HSE06 gives IrNa₅O₆ [C2/m, monoclinic] a computed smallest valence-to-conduction band separation at the same k-point of 0.79 eV.